compound & system & method & remark & BE(Rh 3d5/2) relative to the Fermi edge with single-line experimental calibration [eV] & EB(Rh 3d5/2) − EB(substrate Rh 3d5/2) [eV] \\
\hline
clean Rh(111) & surface Rh atom (bonded to 9 Rh, and to Si of the adsorbate; 0.1 Å above the adsorbate-free surface's top heavy atom; one of 2 alike) beside reacted SiH2 (split into SiH (on Rh) and H (on Rh)), adsorption density 1.01 nm⁻² & PBEsol ΔSCF on r²SCAN+rVV10 geometries & its lab check passed, but had no case like this; other products may be lower & 306.91 & -0.31 \\